DFT results

- BeCu2SiSe4 (space group I-42m): SCAN formation energy -0.45 eV/atom